Simulation summary

At the DFT-PBE level, Pb4Sn3S5Se2 in R3m, #160 (-2% (0001) biaxial strain) shows a perpendicular strain ε⊥ along the (0001) normal of 1.967 %.

At the DFT-PBEsol level, Pb3Se2Te in P-3m1 (-0.75% biaxial strain in the (0001) plane) shows a perpendicular strain ε⊥ along the (0001) normal of 0.819 %.

At the PBE+D3(BJ) level, ZrMoS4 in P-6m2, #187 (-1.6% (0001) biaxial strain) shows a perpendicular strain ε⊥ along the (0001) normal of 0.511 %.

According to DFT-PBEsol, Nb2CN in R-3m, #166 (-1.5% (0001) biaxial strain) has a perpendicular strain ε⊥ along the (0001) normal of 1.432 %.

According to PBE+D3(BJ), Bi2SbTe3 in P3m1, #156 (-1% (0001) biaxial strain) has a perpendicular strain ε⊥ along the (0001) normal of 1.122 %.

According to DFT-PBEsol, TiSiC2 in P3m1, #156 (+1.5% (0001) biaxial strain) has a perpendicular strain ε⊥ along the (0001) normal of -2.236 %.

According to PBE+D3(BJ), InGaSeTe in R3m, #160 (+0.5% (0001) biaxial strain) has a perpendicular strain ε⊥ along the (0001) normal of -0.361 %.

At the DFT-PBEsol level, MgZnGe2O6 in R3, #146 (+4.5% (0001) biaxial strain) shows a perpendicular strain ε⊥ along the (0001) normal of -2.740 %.